Simulation summary

(110) Ru3B surface (Cmcm, no. 63), 13.3 Å slab / DFT (PBEsol) / γ_surf: 3.8 J m-2
(100) Zr2IrPtSi2 surface (Pmn21, no. 31), 3.9 Å slab / optB88-vdW (remark: doubtful: it includes the strain energy of another functional's geometry) / γ_surf: 2.3 J m-2
Nb2Co2In (P4/mbm), (100) surface, 14.0 Å film / DFT-LDA (remark: doubtful: it includes the strain energy of another functional's geometry) / γ_surf: 2.4 J m-2
(100) Ti2WB2 surface (P4/mbm, no. 127), 9.0 Å slab / r2SCAN+D3(BJ)-ATM / γ_surf: 3.8 J m-2